GGA-PBEsol predicts that magnesium cadmium mercury telluride (MgCdHg4Te6) (P3m1) ((0001) plane strained biaxially by +0.5%) has a lowest Γ-point phonon frequency excluding acoustic modes (imaginary reported as negative) of 14.77 cm-1.

PET-OMat-S (machine-learned potential) predicts that ruthenium copper platinum oxide (Ru2CuPtO8) (Immm) (ε_biax = -1.5% in the (100) plane, all other strains zero) has a lowest Γ-point phonon frequency excluding acoustic modes (imaginary reported as negative) of 84.72 cm-1.